Simulation summary

Crystal & Symmetry & Theory & Result \\
\hline
Cu$_2$Pt$_6$Ni & Fmmm & r2SCAN & ρ × λ (worst axis) 21.2 ×10⁻¹⁶ Ω m² \\
Ni$_2$Ba$_2$Ge$_2$N & C2/m & r2SCAN & ρ × λ (worst axis) 70.4 ×10⁻¹⁶ Ω m² \\
PtRu$_3$ & P$\bar{6}$m2 & r2SCAN & ρ × λ (worst axis) 11.4 ×10⁻¹⁶ Ω m² \\
NbFe3Al2 & C2/m & r2SCAN & ρ × λ (worst axis) 54.3 ×10⁻¹⁶ Ω m² \\
PtZrMg$_2$ & Cmcm & r2SCAN & ρ × λ (worst axis) 19.9 ×10⁻¹⁶ Ω m² \\
BaLaTe2 & P63/mmc & r²SCAN+rVV10 & ρ × λ (worst axis) 30.7 ×10⁻¹⁶ Ω m² \\
Al$_4$AgCu$_8$ & Pmm2 & r2SCAN & ρ × λ (worst axis) 25.2 ×10⁻¹⁶ Ω m² \\
Rh$_4$CaSi$_2$ & P4$_2$/mnm & r2SCAN & ρ × λ (worst axis) 22.4 ×10⁻¹⁶ Ω m² \\
Zn$_2$Ni$_9$Sc & P4/mmm & r2SCAN & ρ × λ (worst axis) 20.3 ×10⁻¹⁶ Ω m²; transport spin polarisation 10 % \\
CuIr$_3$La$_2$Sb$_4$ & P$\bar{4}$m2 & r2SCAN & ρ × λ (worst axis) 45.7 ×10⁻¹⁶ Ω m² \\
AuPt$_2$Sr$_5$ & I4/mcm & r2SCAN & ρ × λ (worst axis) 35.9 ×10⁻¹⁶ Ω m² \\
ScZn3 & Cmcm & r2SCAN & ρ × λ (worst axis) 18.1 ×10⁻¹⁶ Ω m² \\
Ga$_4$ZnRh$_3$La$_2$ & P$\bar{4}$m2 & r2SCAN & ρ × λ (worst axis) 30.6 ×10⁻¹⁶ Ω m² \\
Ni$_8$B$_2$As & C2/m & r2SCAN & ρ × λ (worst axis) 17.5 ×10⁻¹⁶ Ω m² \\
Y$_4$Se$_7$ & P$\bar{4}$2m & r2SCAN & ρ × λ (worst axis) 482 ×10⁻¹⁶ Ω m² \\
AlZnDy & P6$_3$/mmc & r2SCAN & ρ × λ (worst axis) 17.6 ×10⁻¹⁶ Ω m² \\